Mg5ZnN4 (space group Pmmn)
functional: r2SCAN
electron effective mass: 0.19 m_e

ErBi2O4Cl (space group P4/mmm)
functional: r2SCAN
electron effective mass: 0.29 m_e

KAgNpBr6 (space group P-31c)
functional: r2SCAN+rVV10
electron effective mass: 17.00 m_e

AgAsO3 (space group R-3)
functional: r2SCAN
electron effective mass: 0.29 m_e

Si2N3H (silicon nitride imide) (space group Cmc21)
functional: r2SCAN
electron effective mass: 0.47 m_e

Ba3GaAs3 (space group Pnma)
functional: r2SCAN+rVV10
electron effective mass: 0.74 m_e

Li2Rh2US6 (space group C2/m)
functional: r2SCAN
electron effective mass: 1.90 m_e

Ag2CuAlF6 (space group C2/m)
functional: r2SCAN
electron effective mass: 1.00 m_e

Ra2La2NiW2O12 (space group R-3m)
functional: r2SCAN+U
electron effective mass: 2.60 m_e

TlInCl4 (space group I41/amd)
functional: r2SCAN+rVV10
electron effective mass: 0.94 m_e

Ca5ZnO6 (space group C2/m)
functional: r2SCAN
electron effective mass: 0.44 m_e

C22H16F6O2S2 (space group P-1)
functional: r2SCAN+rVV10
electron effective mass: 2.50 m_e

WMo2Te4Se2 (space group P-6m2)
functional: r2SCAN+rVV10
electron effective mass: 0.46 m_e

K4Pa3TaN8 (space group R-3m)
functional: r2SCAN
electron effective mass: 4.00 m_e

CoGeTeO6 (space group P-31c)
functional: r2SCAN+U
electron effective mass: 0.36 m_e

BeAl2Po4 (space group I-4)
functional: r2SCAN+rVV10
electron effective mass: 0.14 m_e